[r2SCAN meta-GGA] rock-salt NbC (Fm-3m), Ta substituting for Nb, 1 in 16: unit-cell parameter a = 4.480 Å, ⟨d⟩ from the doped site to its 6 NNs = 2.226 Å, volume change per atom = -0.049 %
[rVV10] Ge2Sc2Te5 (P-3m1): unit-cell parameter a = 4.234 Å, unit cell dimension c = 17.25 Å
[GGA-PBEsol] antifluorite magnesium stannide (Fm-3m): unit-cell parameter a = 6.741 Å; vs measured: a = 6.765 Å (300 K)
[GGA-PBE] ordered In0.5Al1.5O3 (R3), N_O (3-fold site), 4.17% N: unit-cell parameter a = 5.006 Å, unit cell dimension c = 13.46 Å, ⟨d⟩ from the doped site to its 3 NNs = 1.981 Å, volume change per atom = 0.631 %
[GGA-PBE] ordered GaAs0.25Sb0.75 (R3m), Si_Ga (site 3 of 4), 6.25% Si: unit-cell parameter a = 4.329 Å, unit cell dimension c = 42.23 Å, ⟨d⟩ from the doped site to its 4 NNs = 2.655 Å, volume change per atom = 0.412 %
[r2SCAN meta-GGA] YSc2InN4 (P2/m), O_N (next to 1 In, 3 Sc and 2 Y), 12.5% O: unit-cell parameter a = 5.681 Å, unit-cell edge length b = 3.277 Å, unit cell dimension c = 5.743 Å, ⟨d⟩ from the doped site to its 6 NNs = 2.362 Å, volume change per atom = -0.427 %
[DFT-LDA] Co2C (Pnnm), P substituting for C, 12.5% P: unit-cell parameter a = 4.264 Å, unit-cell edge length b = 4.361 Å, unit cell dimension c = 2.888 Å, ⟨d⟩ from the doped site to its 6 NNs = 2.055 Å, volume change per atom = 4.098 %
[GGA-PBE] NbTaC2 (P4/mmm), Pb substituting for Ta, 1 in 8: unit-cell parameter a = 3.198 Å, unit cell dimension c = 4.523 Å, ⟨d⟩ from the doped site to its 6 NNs = 2.358 Å, volume change per atom = 2.844 %
[rev-vdW-DF2] WMoSe2Te2 (P3m1): unit-cell parameter a = 3.418 Å, unit cell dimension c = 13.53 Å
[r2SCAN meta-GGA] chalcopyrite ZnSiAs2 (I-42d), Bi substituting for Si, 1 in 8: unit-cell parameter a = 5.652 Å, unit cell dimension c = 11.11 Å, ⟨d⟩ from the doped site to its 4 NNs = 2.738 Å, volume change per atom = 3.366 %
[GGA-PBE] TiGeSi (C2/c): unit-cell parameter a = 4.934 Å, unit-cell edge length b = 8.469 Å, unit cell dimension c = 4.996 Å, density = 5.428 g cm⁻³, ⟨dNN⟩ = 2.589 Å, β (conventional cell) = 119.4 °
[PBE+D3(BJ)] beta-InSe (P63/mmc), Sb substituting for Se, 1 in 16: unit-cell parameter a = 4.074 Å, unit cell dimension c = 16.69 Å, ⟨d⟩ from the doped site to its 3 NNs = 2.766 Å, volume change per atom = 1.020 %
[GGA-PBEsol] L12 MnNi3 (Pm-3m): unit-cell parameter a = 3.505 Å, density = 8.909 g cm⁻³, ⟨dNN⟩ = 2.478 Å, shortest interatomic contact = 2.478 Å; vs measured: a = 3.59 Å (L1_2)
[GGA-PBEsol] Rb4PdPtC4 (C2/m): unit-cell parameter a = 13.94 Å, unit-cell edge length b = 5.341 Å, unit cell dimension c = 9.249 Å, density = 4.457 g cm⁻³, ⟨dNN⟩ = 2.153 Å, β (conventional cell) = 131.6 °
[r2SCAN meta-GGA] Ga3Al3As3SbP2 (P31m), Sn_Ga, 1 in 9: unit-cell parameter a = 7.012 Å, unit cell dimension c = 6.604 Å, ⟨d⟩ from the doped site to its 4 NNs = 2.660 Å, volume change per atom = 1.799 %
[DFT-LDA] Fe2CoNi (Pmmm): unit-cell parameter a = 2.414 Å, unit-cell edge length b = 3.435 Å, unit cell dimension c = 4.836 Å, density = 9.498 g cm⁻³, ⟨dNN⟩ = 2.387 Å, shortest interatomic contact = 2.362 Å
[PBE+D3(BJ)] HfSnS4 (P3m1), Sb substituting for Sn, 25% Sb: unit-cell parameter a = 3.640 Å, unit cell dimension c = 11.69 Å, ⟨d⟩ from the doped site to its 6 NNs = 2.624 Å, volume change per atom = 0.406 %
[GGA-PBE] ordered Ge0.25Si0.75 (P3m1), Ga_Ge (next to 1 Ge and 3 Si), 1 in 9: unit-cell parameter a = 3.896 Å, unit cell dimension c = 19.43 Å, ⟨d⟩ from the doped site to its 4 NNs = 2.424 Å, volume change per atom = 0.077 %
[GGA-PBE] Sn2CGe (Cm): unit-cell parameter a = 13.05 Å, unit-cell edge length b = 3.955 Å, unit cell dimension c = 11.46 Å
[GGA-PBEsol] TaSiC2 (P3m1), vanadium incorporated on the tantalum sublattice (site 2 of 2), 12.5% V: unit-cell parameter a = 3.187 Å, unit cell dimension c = 10.86 Å, ⟨d⟩ from the doped site to its 4 NNs = 1.947 Å, volume change per atom = -1.511 %
[GGA-PBE] CaF2 (Fm-3m): unit-cell parameter a = 5.516 Å, density = 3.090 g cm⁻³, ⟨dNN⟩ = 2.388 Å, shortest interatomic contact = 2.388 Å; vs measured: a = 5.45 Å, density 3.181 g/cm³ (fluorite, 298 K)
[GGA-PBEsol] Zr2Ir (I4/mcm), vanadium incorporated on the zirconium sublattice, 1 in 16: unit-cell parameter a = 6.431 Å, unit cell dimension c = 5.593 Å, ⟨d⟩ from the doped site to its 15 NNs = 3.174 Å, volume change per atom = -1.859 %
[GGA-PBEsol] InGaBAs3 (P3m1): unit-cell parameter a = 3.895 Å, unit cell dimension c = 9.774 Å, density = 5.432 g cm⁻³, ⟨dNN⟩ = 2.305 Å, shortest interatomic contact = 2.061 Å
[r2SCAN meta-GGA] ordered Ge1.5Si1.5N4 (P-6), S_N (next to 3 Si), 1 in 16: unit-cell parameter a = 8.058 Å, unit cell dimension c = 2.997 Å, ⟨d⟩ from the doped site to its 3 NNs = 2.130 Å, volume change per atom = 6.292 %